{"compound": "AgK5Te3", "space_group": "P-62m, #189", "method": "PET-MAD-S 1.6 (machine-learned potential)", "single-crystal elastic constant C44 [GPa]": 0.68, "Hill-averaged Poisson ratio": 0.376}